Computed values

## unbroken Si–Si bond near the interface of SiO2 with relaxed Si0.25Ge0.75(001), d_int = 0.7 Å (in Si0.25Ge0.75, from interface #2)
HISS results
remark: one site in one model; shallow levels aren't counted
charge state with the lowest formation energy at every Fermi level in the Si0.25Ge0.75 gap: 0.00 e